At the r²SCAN level, tetragonal La₂Pt₄Ge₃Bi (space group P-4m2) shows an electron occupation of the 4s subshell per germanium atom of 1.5, a normalized first moment of the occupied Ge 4s projected density of states about EF of -8.99 eV, an electron occupation of the 4p subshell per germanium atom of 2.8, a normalized first moment of the occupied Ge 4p projected density of states about EF of -3.72 eV, an electron occupation of the 6s subshell per bismuth atom of 1.7 and a normalized first moment of the occupied Bi 6s projected density of states about EF of -11.52 eV.

According to r²SCAN, orthorhombic SrCo₂Al₃ (space group Cmcm) has an electron occupation of the 3d subshell per cobalt atom of 7.9, a normalized first moment of the occupied Co 3d projected density of states about EF of -2.22 eV, an electron occupation of the 3p subshell per aluminum atom of 2.5 and a normalized first moment of the occupied Al 3p projected density of states about EF of -2.96 eV.

At the r2SCAN+rVV10 level, Ba2Cu3AgSb4 (space group P-4m2) shows an electron occupation of the 5s subshell per antimony atom of 1.8, a normalized first moment of the occupied Sb 5s projected density of states about EF of -9.36 eV, an electron occupation of the 5p subshell per antimony atom of 4.1 and a normalized first moment of the occupied Sb 5p projected density of states about EF of -2.83 eV.

At the r²SCAN level, orthorhombic MnCo₆In₅ (space group Cmmm) shows an electron occupation of the 5p subshell per indium atom of 2.5 and a normalized first moment of the occupied In 5p projected density of states about EF of -3.88 eV.